Simulation summary

crystal  space group  case  method  remark  result
Cd₂MgTb₃  #65  -  r²SCAN  -  ρ_el-ph (T = 300 K, lowest-resistivity direction) 60.24 μΩ·cm
NaLaTiO4  P4/nmm  -  r²SCAN+U  -  net magnetic moment μ 0.00 μ_B/atom
RbAg3Al2  P6/mmm  (20-21) surface  r²SCAN  -  γ_surf 0.52 J m⁻²
Zn₂MgSe₃  #9  -  derived from AMSET without the carriers' screening of phonons (r²SCAN's bands fitted to HSE06's, with spin-orbit coupling), and from the phonons' Boltzmann equation (r²SCAN)  -  figure of merit zT at 900 K and optimal electron doping, with κ_l scaled from its 300 K value 0.121
Hf3InO  Cmcm  -  r²SCAN, for the best-conducting or the mean polarisation  above a zero of ε1 at 1.83 eV that is too damped to count  energy of the first plasmon for the polarisation of highest conductivity or averaged over polarisations 14.32 eV
TiNiSi-type NiMnGe  -  -  r²SCAN  -  formation energy from the elements -0.32 eV per atom
SnIn₂ZnP₄  #121  -  r²SCAN  -  electronic part of the relative permittivity at the r²SCAN level 10.15
AlGaAsP  #160  -  r²SCAN  -  G 50 GPa; modulus of elasticity in tension 124 GPa
orthorhombic CrAg₂O₄  -  -  HSE06, with r²SCAN's spin-orbit correction  -  calculated photodiode band gap 2.90 eV
ZnCd₂S₃  #44  -  AMSET without the carriers' screening of phonons (r²SCAN's bands fitted to HSE06's, with spin-orbit coupling)  -  AMSET electron drift mobility at T = 600 K 79 cm²/Vs; n-type PF_max at 600 K calculated with AMSET 3.5 μW/(cm K²); thermoelectric power from AMSET for 10¹⁹ electrons/cm³ at 600 K -183 μV/K; maximum figure of merit zT under electron doping at 600 K using an assumed lattice thermal conductivity 0.18; electron mobility μ_e at 600 K along the second-highest-mobility axis (AMSET) 78 cm²/Vs; Fröhlich scattering rate for electrons in the pristine material at 600 K 106.4 per ps
AgGaSnS4  I-4  -  r²SCANh  -  formation energy from the elements -0.57 eV per atom
Heusler InFeCo₂  #225  -  r²SCAN  -  B_0 164 GPa
Hg5Te4Se  I-4  -  r²SCAN+rVV10  -  net magnetic moment μ 0.00 μ_B/atom
BaB₄S₇  #31  -  G0W0 with the Bethe-Salpeter equation (from r²SCAN)  -  calculated G0W0+BSE optical gap 4.00 eV; lowest zero-momentum exciton energy E_X (G0W0/BSE) 4.00 eV; calculated binding energy of the exciton associated with the optical gap 0.20 eV
B2 HgMg  -  -  r²SCAN  -  G 15 GPa; modulus of elasticity in tension 42 GPa
WLuO₄  #13  -  r²SCAN+U  -  average volume per atom 11.8 A^3/atom